Calculations on an O vacancy near the interface of SiO2 on relaxed Si0.25Ge0.75(001) (4.0 Å inside amorphous SiO2 from interface 1, site coordinated by 2 Si, Fermi level at the valence band maximum of Si0.25Ge0.75, relative to O2 molecules) with HSE (remark: one site in one model; not converged with the cell's size; not checked against measurements) yield a formation energy (charge +2) of 9.00 eV.
Calculations on the reaction Si2Cl6(g) → Si2Cl5* + Cl* (dissociative adsorption) at neighbouring atoms of two dimers in one row (bare Si and bare Si) on otherwise H-covered Si(001)-2×1 (2.36 nm² cell) with r2SCAN+rVV10 (remark: this method missed its lab check on barriers) yield an activation barrier (from the adsorbed state) of 0.28 eV, a transition-state energy (relative to the separated reactants) of -0.26 eV, a reverse barrier of 2.48 eV and an overall barrier (largest rise from any state to a later one) of 0.28 eV.